{"compound": "InIr₂Sc", "space_group": "Fm3̄m", "system": "neutral In vacancy (V_In), 32-atom cell, from the pure elements", "method": "vdW-DF3-opt2", "E_f [eV]": 3.2}
{"compound": "ordered In₀.₇₅Al₀.₂₅As", "space_group": "R3m", "system": "neutral interstitial As (Asᵢ), 48-atom cell, from the pure elements", "method": "r²SCAN", "E_f [eV]": 2.4}
{"compound": "InSc₂Mg", "space_group": "Cmcm", "system": "neutral Mg vacancy (V_Mg), 32-atom cell, from the pure elements", "method": "PBEsol", "E_f [eV]": 1.5}
{"compound": "ordered BeCd₀.₂₅Zn₀.₇₅Te₂", "space_group": "P3m1", "system": "neutral Be vacancy (V_Be) (site 1 of 4), 48-atom cell, from the pure elements", "method": "r²SCAN", "E_f [eV]": 2.1}
{"compound": "Cu14ZnIn", "space_group": "P4/mmm", "system": "neutral Cu vacancy (site 5 of 5), 32-atom cell, from the pure elements", "method": "PBEsol", "E_f [eV]": 1.0}
{"compound": "SnSi₅Ge₆", "space_group": "P2", "system": "neutral interstitial Si (Siᵢ), 24-atom cell, from the pure elements", "method": "SOGGA11", "E_f [eV]": 2.9}
{"compound": "Ga4P3As", "space_group": "P2221", "system": "neutral Ga vacancy (next to 2 As and 2 P), 32-atom cell, from the pure elements", "method": "HSE06", "remark": "doubtful: it includes the strain energy of another functional's geometry", "E_f [eV]": 4.7}
{"compound": "WTi3O8", "space_group": "Pmm2", "system": "neutral F interstitial, 24-atom cell, from the pure elements", "method": "PBEsol", "remark": "doubtful", "E_f [eV]": -3.4}
{"compound": "ordered Ge₀.₇₅Si₀.₂₅", "space_group": "P1̄", "system": "neutral Ge vacancy (V_Ge) (site 2 of 6), 32-atom cell, Si-rich", "method": "PBEsol", "remark": "doubtful: it relaxed to a cell whose proportions differ from the given one's by over 8%", "E_f [eV]": 2.3}
{"compound": "InMgCa", "space_group": "I4/mmm", "system": "neutral In vacancy (V_In), 30-atom cell, from the pure elements", "method": "r2SCAN+rVV10", "E_f [eV]": 1.2}
{"compound": "Zn₃CuAgLa", "space_group": "P6̄m2", "system": "neutral Zn vacancy (V_Zn), 36-atom cell, from the pure elements", "method": "r2SCAN+SOC", "remark": "doubtful: it includes the strain energy of another functional's geometry", "E_f [eV]": 1.3}
{"compound": "ordered Mg₀.₈Cd₀.₂Te", "space_group": "R3m", "system": "neutral Te vacancy (V_Te) (site 2 of 5), 30-atom cell, from the pure elements", "method": "LDA", "remark": "doubtful: it includes the strain energy of another functional's geometry", "E_f [eV]": 3.9}
{"compound": "SrMg6Au4", "space_group": "P-6m2", "system": "neutral Au vacancy (9-fold site), 33-atom cell, from the pure elements", "method": "MACE-MPA-0 (machine-learned potential)", "E_f [eV]": 2.2}
{"compound": "CuPtScMg", "space_group": "F4̄3m", "system": "neutral Cu vacancy (V_Cu), 32-atom cell, from the pure elements", "method": "r2SCAN+D3(BJ)", "E_f [eV]": 0.3}
{"compound": "NbCa₅N₄F₂", "space_group": "Amm2", "system": "neutral F vacancy (V_F), 36-atom cell, from the pure elements", "method": "LDA", "remark": "doubtful: it includes the strain energy of another functional's geometry", "E_f [eV]": 5.9}
{"compound": "ordered Rb₀.₅K₀.₅CdAs", "space_group": "P3̄m1", "system": "neutral Rb vacancy (V_Rb), 24-atom cell, from the pure elements", "method": "PET-OMAD-S (machine-learned potential)", "E_f [eV]": 1.9}
{"compound": "Zr4GaSnN2", "space_group": "P-6m2", "system": "neutral Zr-on-Ga antisite, 32-atom cell, from the pure elements", "method": "r2SCAN+SOC", "remark": "doubtful: it includes the strain energy of another functional's geometry", "E_f [eV]": 1.5}
{"compound": "AuFeSc₂", "space_group": "P4/mmm", "system": "neutral Au on the Fe site (Au_Fe), 32-atom cell, from the pure elements", "method": "MACE-MPA-0 (machine-learned potential)", "E_f [eV]": -1.2}
{"compound": "In2Al2P3As", "space_group": "Fmm2", "system": "neutral In interstitial, 32-atom cell, from the pure elements", "method": "PET-OMat-S (machine-learned potential)", "E_f [eV]": 3.5}
{"compound": "ZnRu₅Nb₄", "space_group": "P4/mmm", "system": "neutral Nb on the Ru site (Nb_Ru) (next to 8 Nb and 6 Ru), 40-atom cell, from the pure elements", "method": "BEEF-vdW", "remark": "doubtful: it includes the strain energy of another functional's geometry", "E_f [eV]": -0.2}
{"compound": "Pt4Pd5Ge4", "space_group": "P-1", "system": "neutral Ge vacancy, 26-atom cell, from the pure elements", "method": "HSE06", "remark": "doubtful: it includes the strain energy of another functional's geometry", "E_f [eV]": 2.4}
{"compound": "In₅Ir", "space_group": "I4/mcm", "system": "neutral B in an interstitial position (Bᵢ), 24-atom cell, Ir-rich", "method": "TM", "remark": "doubtful: it includes the strain energy of another functional's geometry", "E_f [eV]": 1.7}
{"compound": "AuNi₃La₂As₄", "space_group": "P4̄m2", "system": "neutral Ni on the Au site (Ni_Au), 40-atom cell, from the pure elements", "method": "rSCAN", "remark": "doubtful: it includes the strain energy of another functional's geometry", "E_f [eV]": -0.8}
{"compound": "AgAu₂", "space_group": "Pnma", "system": "neutral Au on the Ag site (Au_Ag), 24-atom cell, Au-rich", "method": "PBEsol", "E_f [eV]": 0.0}